Compound & Space group & Case & Theory & Remark & Result \\
\hline
cubic RbVBr$_6$ & No. 216 & +3% [001] uniaxial strain & DFT-HSE06 & - & density 3.428 g/cm³; mean distance to the nearest neighbour 2.580 Å; shortest distance from V to its first shell of neighbours 2.415 Å; longest distance from V to its first shell of neighbours 2.428 Å \\
orthorhombic RhC$_4$N$_2$H$_4$Br$_2$ & No. 65 & - & r2SCAN+rVV10 & - & density 3.519 g/cm³; mean distance to the nearest neighbour 1.432 Å; lattice constant a 6.851 Å; lattice constant b 12.37 Å; mean distance from the Rh site to its 2 nearest neighbours 2.027 Å \\
orthorhombic Be$_2$Cd$_3$SSe$_4$ & No. 44 & - & DFT-PBEsol & - & density 5.197 g/cm³; mean distance to the nearest neighbour 2.335 Å; lattice constant a 3.942 Å; lattice constant b 20.28 Å; lattice constant c 5.621 Å; mean distance from the Be site to its 4 nearest neighbours 2.276 Å \\
Cd4HgZnS6 & P3m1 & - & DFT-PBEsol & - & density 5.265 g/cm³; mean distance to the nearest neighbour 2.472 Å; lattice constant a 4.064 Å; lattice constant c 20.02 Å; mean distance from the S site to its 4 nearest neighbours 2.495 Å \\
orthorhombic BaIrGa$_2$ & No. 65 & - & DFT-r2SCAN & - & density 8.359 g/cm³; lattice constant a 4.408 Å; lattice constant b 18.85 Å; lattice constant c 4.486 Å; shortest distance from Ir to another atom 2.528 Å \\
rhombohedral SrBi$_2$S$_4$ & No. 166 & R$\bar{3}$m-ordered, unlike-pair fraction 20% & r2SCAN+D3(BJ) & - & density 5.777 g/cm³; mean distance to the nearest neighbour 2.793 Å; lattice constant a 4.141 Å; lattice constant c 73.63 Å \\
cubic Sc$_4$As$_3$N & No. 221 & - & DFT-r2SCAN & - & density 4.691 g/cm³; mean distance to the nearest neighbour 2.646 Å; lattice constant a 5.292 Å; mean distance from the Sc site to its 6 nearest neighbours 2.646 Å \\
Ba2BiTaO6 & R-3 & - & DFT-PBEsol & - & density 8.082 g/cm³; mean distance to the nearest neighbour 2.171 Å; lattice constant a 6.084 Å; lattice constant c 14.62 Å; shortest distance from Bi to another atom 2.336 Å \\
tetragonal Cd$_2$MoWO$_8$ & No. 82 & - & DFT-HSE06 & - & density 6.909 g/cm³; mean distance to the nearest neighbour 1.885 Å; lattice constant a 5.204 Å; lattice constant c 11.23 Å; mean distance from the Cd site to its 8 nearest neighbours 2.430 Å \\
Nb2AlGa & Fdd2 & - & DFT-r2SCAN & - & density 7.048 g/cm³; mean distance to the nearest neighbour 2.536 Å \\
monoclinic Mn$_3$SeO$_8$ & No. 3 & - & DFT-r2SCAN & not the ground state & density 5.293 g/cm³; mean distance to the nearest neighbour 1.874 Å; lattice constant a 4.436 Å; lattice constant b 5.356 Å; lattice constant c 4.911 Å; β of the conventional cell 91.36 ° \\
orthorhombic Ti$_3$V$_2$Cr$_3$ & No. 71 & - & DFT-r2SCAN & - & density 6.036 g/cm³; mean distance to the nearest neighbour 2.423 Å; lattice constant a 3.016 Å; lattice constant b 4.451 Å; lattice constant c 16.45 Å; mean distance from the Cr site to its 8 nearest neighbours 2.593 Å \\
orthorhombic Hg$_4$LaZn & No. 51 & - & DFT-PBEsol & - & density 12.21 g/cm³; mean distance to the nearest neighbour 2.835 Å; lattice constant a 7.835 Å; lattice constant b 4.449 Å; lattice constant c 7.856 Å; mean distance from the Hg site to its first shell of neighbours 3.181 Å \\
tetragonal Hf$_8$Co & No. 139 & - & DFT-r2SCAN & - & density 13.42 g/cm³; mean distance to the nearest neighbour 2.887 Å; lattice constant a 10.65 Å; lattice constant c 3.245 Å; mean distance from the Hf site to its 14 nearest neighbours 3.201 Å \\
CuAsSeTe & R-3m & - & r2SCAN+D3(BJ) & - & density 6.337 g/cm³; mean distance to the nearest neighbour 2.610 Å; lattice constant a 3.977 Å; lattice constant c 39.60 Å; mean distance from the As site to its 3 nearest neighbours 2.636 Å \\
Cs2ScBr5 & P4/mmm & - & DFT-HSE06 & - & density 3.496 g/cm³; mean distance to the nearest neighbour 2.950 Å; lattice constant a 7.938 Å; lattice constant c 5.355 Å; mean distance from the Br site to its first shell of neighbours 2.646 Å \\